{"compound": "Mg3Pd2Ag3 intermetallic", "space_group": "P-62m, No. 189", "system": "(10-10) face, 12.6 Å film", "method": "r2SCAN+SOC", "E_vac − EF [eV]": 3.97}
{"compound": "hafnium chromium phosphide (HfCrP)", "system": "(001)-cut slab, about 8 Å thick", "method": "PBEsol", "density of states within about 0.2 eV of the Fermi energy [states/eV per atom]": 0.755, "largest atomic spin magnetic moment [μ_B]": 0.000}